Computed values

| crystal | system | method | remark | electrostatic potential step ΔV (upper minus lower vacuum) [V] |
|---|---|---|---|---|
| GaSe monolayer supported on a polar α-In2Se3-like Ga2Se3 monolayer | 1×1 on 1×1 cells, the polar layer strained to fit, the polar layer's dipole towards GaSe, which lies on its fourfold side | HSE06-D3(BJ) on r2SCAN+rVV10 geometries | not checked against measurements | 1.332 |
| BN monolayer supported on a polar α-In2Se3-like Ga2Se3 monolayer | √7×√7 on √3×√3 cells, rotated by 11°, the polar layer strained to fit, the polar layer's dipole away from BN, which lies on its sixfold side | HSE06-D3(BJ) on r2SCAN+rVV10 geometries | not checked against measurements | -1.128 |
| vertical stack of monolayer HfS2 (top) and polar monolayer CuInP2S6 (bottom) | √3×√3 on 1×1 cells, rotated by 30°, the polar layer strained to fit, the polar layer's dipole towards HfS2, which lies on its side with the Cu | HSE06-D3(BJ) on r2SCAN+rVV10 geometries | not checked against measurements | 0.617 |
| monolayer H-MoTe2 on a polar monolayer of α-In2Se3-type Ga2S3 | 1×1 on 1×1 cells, the polar layer strained to fit, the polar layer's dipole away from H-MoTe2, which lies on its sixfold side | HSE06-D3(BJ) on r2SCAN+rVV10 geometries | not checked against measurements | -1.635 |